amorphous SiO2 with a methylated surface, used as a model of SiOCH, having 2.8 Si-CH3 and 1.4 OH per square nanometer, reaction O-[C3H9Si]* + Ru(EtCp)2 → O-Ru(EtCp)* + [C3H9Si]EtCp (Ru(EtCp)2 = bis(ethylcyclopentadienyl)ruthenium) at a full inhibitor layer of (dimethylamino)trimethylsilane (bound by SiMe3(NMe2) + H* → SiC3H9* + C2H7N; 0.7 per nm²), 10 Pa gas pressure, 1.45 nm² cell; transition-state theory on r2SCAN+rVV10 (remark: not checked against measurements; a higher saddle may lie on the way; from a constrained structure, not a true saddle; one patch of a glass that a learned potential made; the slab may have a lower form; with estimated vibrations); log10 of the net rate per site in s⁻¹, ignoring competing reactions (150 °C): -38.6; log10 of the net rate per site in s⁻¹, ignoring competing reactions (250 °C): -31.1; log10 of the net rate per site in s⁻¹, ignoring competing reactions (350 °C): -26.2